DFT results

A substitutional Ca impurity at the Nb site (Ca(Nb)) (5-fold site) in tetragonal Nb4N3 (1 in 20) was studied in DFT-PBEsol, where its substitution energy equals 0.46 eV.
Within DFT-HSE06, In3AlPAs3 (space group Pm) is found to have a calculated largest E_g near the Fermi energy of 1.067 eV and a calculated highest occupied to lowest unoccupied eigenvalue gap of 1.067 eV.